Calculated properties

With binary-encounter-Bethe (BEB) theory on G0W0 levels//ωB97X-D3(BJ), we obtain for gaseous TeF3 (name: tellurium trifluoride) (remark: this method missed its lab check) a peak electron-impact total ionization cross section (TICS) of 7.61 Å².
With DFT-r2SCAN, we obtain for an In atom (bonded to 6 O; 2.92 Å from the defect) at interstitial H (charge -1; as H on metal; nearest metals Ga at 1.7 Å, In at 2.1 Å, In at 2.1 Å, In at 2.9 Å and Ga at 3.2 Å) in amorphous indium gallium zinc oxide with an atomic ratio of In:Ga:Zn = 3:2:1 (remark: not checked against measurements; a learned potential made the glass; usually not the lowest form at this charge; without the cell's charged background, about 0.2 eV higher per unit of positive charge; with the core hole its sign may differ) an initial-state chemical shift of the In 1s binding energy from its mean in the defect-free film of 0.24 eV and an initial-state In 1s core-level shift (CLS) from the same atom's binding energy in the pristine structure of 0.06 eV.
With DFT (LDA), we obtain for bilayer CdCl2 in antiparallel alignment as it slides from the AbC AcB to the AbC BaC configuration (sites lettered from the bottom, anions in capitals) (remark: the same calculation in r2SCAN+rVV10 missed its lab check) a width of a shear stacking boundary according to the Frenkel-Kontorova model of 2.88 nm.
Calculations on the band of the antisymmetric deformation of CH3 bonded to C (mixed with the bend of CH bonded to two C and Ru; 2 modes per cell) at the reacting site after the step Ru(EtCp)2 → C14H17Ru* + H* (Ru(EtCp)2 dissociates at a C-H bond of an ethyl's CH3) on (2×2)-O/Ir(111), 0.25 ML in fcc hollow sites (1.0 nm² cell) with r²SCAN+rVV10 (remark: not checked against measurements; the product may have lower forms) yield an IR intensity per cell with the field normal to the surface of 0.1 km/mol.
Calculations on the dissociation of adsorbed CH2CCHCCH2 into adsorbed CH2CCHCCH and H on Ni/Si-terminated NiSi(010) (b < a < c setting) with harmonic transition-state theory on rev-vdW-DF2 (remark: this method missed its lab check on barriers; the barrier may be too low, as DFT didn't follow the whole path) yield a log10(k1/s⁻¹), forward step, T = 200 °C of 1.0, a log10(k1/s⁻¹), forward step, T = 300 °C of 3.1, a log10(k1/s⁻¹), forward step, T = 400 °C of 4.6 and a log10 kb (s⁻¹ per site, unit coverages) at 300 °C of 3.5.
Calculations on the reaction Ti(C6H6)2(g) + 2 SiHCl3(g) → TiSi(s) + 2 C6H6(g) + SiCl4(g) + 2 HCl(g) with ωB97M-V with measured sublimation enthalpies and rev-vdW-DF2's formation energy of the solid (remark: this method missed its lab check) yield a ΔH_298K for the reaction of -0.85 eV.
With r²SCAN on HSE06 geometries, we obtain for S on O's site in wurtzite ZnO in P63mc (charge +1, spin 1/2, about C1 symmetry, nucleus: O with 4 Zn at 1.96 to 1.98 Å, 3.24 Å from the atom with the most spin) (remark: this charge is never the stable one; not fully relaxed; probably depends on the cell's size; sensitive to the k-mesh) a CQ(¹⁷O) of -1.15 MHz and a ∫(ρ↑ − ρ↓) dV over the atom's Voronoi cell of 0.019 electrons.
Calculations on Au on N's site in Ta5N6 in P63/mcm with RPBE on r²SCAN geometries (remark: not checked against measurements) yield a solution energy of Au relative to bulk Au and N2 of 4.77 eV.